Calculated properties

Compound, Symmetry, Functional, Result
Au4Y3La, #166, DFT (r2SCAN), electronic density of states at the Fermi level N(EF) 0.52 per eV per atom
Ni4VZr4P4, #87, DFT (r2SCAN), absorptive part ε2 of the interband dielectric function averaged from 800 to 2500 nm 33